DFT (LDA) run on W2Mo5 [C2/m], -0.5% strain applied along the [001] axis finished: average DOS within approximately ±0.2 eV of the Fermi level = 0.573 states/eV per atom
DFT-PBEsol run on NiFe [R-3m], -0.5% strain applied along the [0001] axis finished: average DOS within approximately ±0.2 eV of the Fermi level = 0.898 states/eV per atom, average vF = 3.516 10⁵ m/s, spin polarisation near the Fermi level = -48.39 %, maximum site-projected spin moment = 2.428 Bohr magnetons, E_strained − E_unstrained = 0.399 meV per atom, uniaxial stress (tension positive) = -1.895 GPa; vs experiment: unstrained Fe0.5Ni0.5 (alloy, Fm-3m): ordered moment = 2.6 μB (for Fe, neutron diffraction and magnetometry)
PBE+D3(BJ) run on NaCl-type lanthanum arsenide, (001)-plane biaxial strain: -3.6% (remark: doubtful) finished: average DOS within approximately ±0.2 eV of the Fermi level = 0.135 states/eV per atom
DFT-PBEsol run on Mn3Fe3Sn2N2 [P-4m2] finished: average DOS within approximately ±0.2 eV of the Fermi level = 0.836 states/eV per atom, spin polarisation near the Fermi level = -2.30 %, maximum site-projected spin moment = 2.201 Bohr magnetons
MS2 run on TiRu3Al6 [Amm2], at 10 GPa finished: average DOS within approximately ±0.2 eV of the Fermi level = 0.349 states/eV per atom
AM05 run on MoPt5 [Cm] finished: average DOS within approximately ±0.2 eV of the Fermi level = 0.977 states/eV per atom
DFT-PBEsol run on NbSi2C2Sn [P3m1] finished: average DOS within approximately ±0.2 eV of the Fermi level = 0.685 states/eV per atom
DFT-PBE run on AgCuAl [P3m1], +2.4% uniaxial strain along [0001], other dimensions held finished: average DOS within approximately ±0.2 eV of the Fermi level = 0.308 states/eV per atom, average vF = 9.345 10⁵ m/s